When monoclinic NbS2Br2 (space group C2/m, No. 12) is calculated with r2SCAN+rVV10, the average on-site IFC (Nb) is 345 N/m, the average on-site IFC (S) is 207 N/m and the average on-site IFC (Br) is 86 N/m.
We ran r2SCAN meta-GGA on orthorhombic Cr2ZrO8 (space group Pmn2_1, No. 31) (remark: signs depend on the cell's orientation) and found that its e15 component of the piezoelectric stress tensor is 0.03 C/m², its e24 component of the piezoelectric stress tensor is -0.25 C/m², its e31 component of the piezoelectric stress tensor is 0.13 C/m², its e32 component of the piezoelectric stress tensor is 0.04 C/m² and its e33 component of the piezoelectric stress tensor is 0.13 C/m².